DFT results

r²SCAN gives cubic In2 Ir3 Li3 in Pn-3m, cubic (ISPIN = 1) a density of 11.51 g/cm³, a cohesive energy of 4.09 eV/atom and a states at Fermi level of 0.29 per eV per atom.

r²SCAN+U gives double perovskite barium calcium tungstate in Fm-3m, cubic a density of 6.65 g/cm³ and an energy above competing phases of -69 meV/atom.